Y2Pt3Al2 (Pbam) by r2SCAN meta-GGA => volume 19 Å3/atom